Task: estimate the TASK on r2SCAN geometries result for heavily doped Si (Fd-3m) with N substituting for 0.781% of the host atoms (3.9×10²⁰ cm⁻³) (periodically repeated neutral impurity with 3m point symmetry, at the pure host's r2SCAN lattice constants, SOC not included) (remark: not checked against measurements; another form is close in energy, and other methods may prefer it; the conduction band edge is ill-defined).
Answer: shift on doping of the lowest level into which the conduction band edge splits (minority spin) -0.113 eV, spectral weight of the lowest level into which the conduction band edge splits (minority spin) 48 %, shift on doping of the second-lowest level into which the conduction band edge splits (minority spin) 0.101 eV, spectral weight of the second-lowest level into which the conduction band edge splits (minority spin) 29 %, shift on doping of the third-lowest level into which the conduction band edge splits (minority spin) 0.234 eV and spectral weight of the third-lowest level into which the conduction band edge splits (minority spin) 20 %

Task: estimate the LAK on r2SCAN geometries result for heavily doped Ge (Fd-3m) with Ga substituting for 0.781% of the host atoms (3.4×10²⁰ cm⁻³) (periodic arrangement of neutral dopant atoms, undoped bulk r2SCAN cell dimensions, without spin-orbit coupling, E_CBM evaluated at L) (remark: not checked against measurements).
Answer: shift on doping of the lowest level into which the conduction band edge splits 0.021 eV, spectral weight of the lowest level into which the conduction band edge splits 89 %, shift on doping of the second-lowest level into which the conduction band edge splits 0.087 eV and spectral weight of the second-lowest level into which the conduction band edge splits 10 %

Q: What does r2SCAN meta-GGA give for GaAs (F-43m) with N on 3.12% of the As sites (6.9×10²⁰ cm⁻³) (periodic array of neutral dopants, at the undoped r2SCAN lattice, no spin-orbit coupling) (remark: not checked against measurements)?
A: The shift on doping of the lowest level into which the conduction band edge splits is -0.566 eV, the spectral weight of the lowest level into which the conduction band edge splits is 57 %, the shift on doping of the second-lowest level into which the conduction band edge splits is 0.289 eV and the spectral weight of the second-lowest level into which the conduction band edge splits is 34 %.

Q: What does TASK on r2SCAN geometries give for B-substituted Si3Ge (P-4m2, 12.5% of the Ge sublattice, dopant concentration 1.5×10²¹ cm⁻³) (periodically doped ordered alloy, neutral impurities, r2SCAN cell parameters from before doping, excluding SOC) (remark: not checked against measurements)?
A: The shift on doping of the lowest level into which the conduction band edge splits is 0.140 eV, the spectral weight of the lowest level into which the conduction band edge splits is 85 %, the shift on doping of the second-lowest level into which the conduction band edge splits is 0.503 eV and the spectral weight of the second-lowest level into which the conduction band edge splits is 13 %.

Task: estimate the HSE06 on r2SCAN geometries result for heavily doped Ge (Fd-3m) with Sn substituting for 1.56% of the host atoms (6.8×10²⁰ cm⁻³) (periodic arrangement of neutral dopant atoms, undoped bulk r2SCAN cell dimensions, without spin-orbit coupling, E_CBM evaluated at L) (remark: not checked against measurements).
Answer: shift on doping of the lowest level into which the conduction band edge splits -0.003 eV, spectral weight of the lowest level into which the conduction band edge splits 74 %, shift on doping of the second-lowest level into which the conduction band edge splits 0.139 eV and spectral weight of the second-lowest level into which the conduction band edge splits 17 %

Q: What does LAK on r2SCAN geometries give for Si3Ge (P-4m2) with Bi on 12.5% of the Ge sites (1.5×10²¹ cm⁻³) (ordered alloy, periodic array of neutral dopants, at the undoped r2SCAN lattice, no spin-orbit coupling) (remark: not checked against measurements)?
A: The shift on doping of the lowest level into which the conduction band edge splits is -0.401 eV, the spectral weight of the lowest level into which the conduction band edge splits is 80 %, the shift on doping of the second-lowest level into which the conduction band edge splits is 0.260 eV and the spectral weight of the second-lowest level into which the conduction band edge splits is 16 %.

Task: estimate the r2SCAN meta-GGA result for heavily doped Ge (Fd-3m) with Si substituting for 1.56% of the host atoms (6.8×10²⁰ cm⁻³) (periodic arrangement of neutral dopant atoms, undoped bulk r2SCAN cell dimensions, without spin-orbit coupling, E_CBM evaluated at L) (remark: not checked against measurements).
Answer: shift on doping of the lowest level into which the conduction band edge splits -0.011 eV, spectral weight of the lowest level into which the conduction band edge splits 76 %, shift on doping of the second-lowest level into which the conduction band edge splits 0.049 eV and spectral weight of the second-lowest level into which the conduction band edge splits 23 %

Task: estimate the HSE06 on r2SCAN geometries result for 7.6×10²⁰ cm⁻³ Sn-doped SiC (polytype 3C, F-43m, C-site dopant fraction 1.56%) (periodic neutral impurities, r2SCAN lattice of the undoped host, spin-orbit coupling neglected) (remark: not checked against measurements).
Answer: shift on doping of the lowest level into which the conduction band edge splits -0.164 eV, spectral weight of the lowest level into which the conduction band edge splits 32 %, shift on doping of the second-lowest level into which the conduction band edge splits 0.046 eV and spectral weight of the second-lowest level into which the conduction band edge splits 66 %